bare Mo(110), reaction C4H10N* → C4H9N + H* at a full inhibitor layer of butylamine (bound by BuNH2 → C4H10N* + ½ H2; 5.9 per nm²), 1.54 nm² cell | transition-state theory on optB88-vdW//r²SCAN+rVV10 (remark: r2SCAN+rVV10 missed its lab check on layers' densities and losses; a lower path may exist) | Arrhenius activation energy of the forward reaction at 250 °C: 0.87 eV | log10(k_f/s⁻¹) at 250 °C: 4.9 | log10(k_rev/s⁻¹) at 250 °C: 3.1
2H-AlN, O_i defect, defect charge of -2 | DFT-r2SCAN (remark: such values missed their lab check) | N 1s ΔBE (initial state, defective minus perfect crystal, 3-atom average at 2.3 Å from the defect center): -1.61 eV | N 1s ΔBE (initial state, defective minus perfect crystal, 3-atom average at 2.4 Å from the defect center): -1.68 eV
Cu solute atom at the Σ3 (111) symmetric tilt grain boundary about [1-10] in fcc Rh, X_Rh substitutional at the GB, distance to GB plane 2.2 Å, one X atom per 0.75 nm² | DFT-r2SCAN (remark: this method missed its lab check) | dopant or impurity segregation energy, bulk Rh substitutional site as zero (negative if trapped): -0.08 eV
GaN(0001), with three F for every four top Ga atoms, reaction GaCl* + F* + SiCl4(g) → GaCl2* + SiFCl3(g) at a top Ga atom (originally bonded to 3 N and 3 F), 1.40 nm² cell | RPBE//r²SCAN+rVV10 (remark: not checked against measurements; the polar slab has an unscreened field) | ligand-uptake reaction energy: -0.65 eV
reactant-side complex (gas-phase ligand exchange, RuCl2(CO)3 + BH3 → RuHCl(CO)3 + BH2Cl), 2S+1 = 1 | ωB97X-D3(BJ) | Ru-Cl bond length (bond that breaks during the reaction): 2.36 angstrom | Ru-Cl Mayer bond order (bond broken by the reaction): 0.95 | B-H bond length (bond that breaks during the reaction): 1.29 angstrom | B-H Mayer bond order (bond broken by the reaction): 0.64 | separation of the ruthenium and hydrogen atoms between which the reaction forms a bond: 1.76 angstrom | Mayer bond order of the new Ru–H bond made by the reaction: 0.32
a-SiBCN (8 at.% H, Si28B24N54C8H10 supercell), reaction B-C + H2 → B-H + H-C of one molecule with one B-C bond, at one 1.42 Å bond picked for a low product, with the attacked B bonded to 1 N and 1 C, and the leaving C to 1 B and 2 Si at angles of 117° and 125° to the bond | rev-vdW-DF2 on r²SCAN+rVV10 geometries (remark: the same calculation in r2SCAN+rVV10 missed its lab check on reaction energies; the glass is a bond-switching model; other bonds change too; this glass's gap and easiest reactions may be those of defects; the attacked bond doesn't fully break) | energy change on reaction, starting from the free gas and the gas-free glass (negative when favoured): -1.32 eV
Li2AgSn (Fm-3m), r2SCAN structure | LAK + Boltzmann transport with a constant relaxation time (remark: the same calculation in r2SCAN missed its lab check on Hall coefficients for a constant mean free path; the lattice has imaginary phonons at 295 K in one or more functionals) | ordinary Hall effect (OHE) coefficient at 295 K (weak field, negative for electrons): 0.865 ×10⁻¹⁰ m³/C
VSi2 (P6222, No. 180), free-standing (0001) nanofilm (thickness 0.21 nm), 1 monolayer | RPBE on rescaled r²SCAN geometries (remark: this method missed its lab check on elements' work functions) | WF: 4.58 eV
yttrium- and gadolinium-doped Pca2_1 HfO2 with the two dopants on 3.12% and 3.12% of the cation sites respectively and 1.56% of the O sites vacant for charge compensation, zero external stress, random alloy modelled by one Hf30YGdO63 SQS | r²SCAN+rVV10 (remark: not checked against measurements) | direction-averaged optical permittivity: 4.68
interstitial H near the interface of Al2O3 on Si(001), 7.9 Å into the Si from interface 2, the lower (001) face of Si against Al2O3, bonded to 2 Si at charge +1, bonded to 1 Si at charge -1 | DFT-r2SCAN (remark: one site in one model; the same calculation in HSE06 missed its lab check) | ε(+1/-1) − E_VBM, Si: 0.54 eV
gaseous CdBr, name: cadmium monobromide | ωB97M-V//ωB97X-D3(BJ) | weight of Cd-centered 5s orbitals in the relaxed anion's excess-electron orbital: 64 % | weight of Br-centered 4p orbitals in the relaxed anion's excess-electron orbital: 30 % | share of the attached electron's orbital in the relaxed anion not accounted for by the isolated atoms' occupied shells: 6 % | r_rms (added-electron orbital, anion at its optimized geometry): 2.4 angstrom
free-standing (101) slab of nonpolar orthorhombic (Pbcn) Hf0.5Zr0.5O2 with 8 cation layers, Miller indices referred to a 4.9 × 5.7 × 5.2 Å cell, alternating Hf and Zr planes, clean surface | r²SCAN+rVV10 (remark: this method missed its lab check; it may have no barrier to the lower form; only metastable) | expansion (+) or contraction (−) of the 1–2 cation layer spacing relative to bulk (numbering starts at the face with the higher vacuum level): -33.5 % | expansion (+) or contraction (−) of the 2–3 cation layer spacing relative to bulk (numbering starts at the face with the higher vacuum level): 19.1 % | expansion (+) or contraction (−) of the 3–4 cation layer spacing relative to bulk (numbering starts at the face with the higher vacuum level): -10.9 % | expansion (+) or contraction (−) of the 4–5 cation layer spacing relative to bulk (numbering starts at the face with the higher vacuum level): 8.2 % | expansion (+) or contraction (−) of the 5–6 cation layer spacing relative to bulk (numbering starts at the face with the higher vacuum level): -9.2 % | expansion (+) or contraction (−) of the 6–7 cation layer spacing relative to bulk (numbering starts at the face with the higher vacuum level): 20.2 %
NH2/NH-terminated a-Si3N4 (4.3 NH2 nm⁻², 4.3 NH nm⁻²), surface Si atom (bonded to 4 N, and to N of the adsorbate; 1.6 Å below the adsorbate-free surface's top heavy atom) beside the adsorbed product of the step N-H* + Hf(NMe2)4 → N-Hf(NMe2)3* + HNMe2, areal coverage of 0.86 per square nanometer | PBEsol ΔSCF on r²SCAN+rVV10 geometries (remark: its lab check passed, but had no case like this; one small patch, and a learned potential made the glass; the surface is metastable, as it has a lower form; the product may have lower forms) | Si 2p3/2 core-electron binding energy (CEBE) from the adsorbate-free substrate's vacuum level on a scale anchored to one measured line: 105.15 eV | Si 2p3/2 chemical shift referenced to the substrate's own Si 2p3/2 line: 0.04 eV
Si in place of Hf at the 180° domain wall on (010) in polar orthorhombic (Pca21) HfO2, with the tetragonal pattern reversed and the polar layers in register, which is locally Pbca, charge 0, defect at (0, 0, 0) of the non-polar parent's cell, one defect per 106 Å² of wall | r²SCAN+rVV10 | min. Si bond length (most stable DW site): 1.69 angstrom | Bader partial charge of the silicon atom at its most favorable site at the domain wall: 3.27 e | shortest bond length of Si in the energetically favored domain: 1.69 angstrom | net Bader charge of Si in the lower-energy domain: 3.27 e
wurtzite-type Al0.83Sc0.17N with indium substituted on 2.08% of the cation sites, zero external stress, random alloy modelled by one Al39Sc8InN48 SQS | DFT-HSE06 | open-circuit longitudinal sound velocity along the c axis: 9.71 km s⁻¹
Ir(acac)(CO)2 adsorbed on Ir(111) precovered with 6.2 CH3 per nm², 1.61 nm² cell, acac: acetylacetonate | r²SCAN+rVV10//rev-vdW-DF2 (remark: the same calculation in rev-vdW-DF2 missed its lab check on clean surfaces) | adsorption energy (negative values indicate binding): -2.36 eV | coverage-induced change in adsorption energy from the clean surface (positive if weaker): 1.21 eV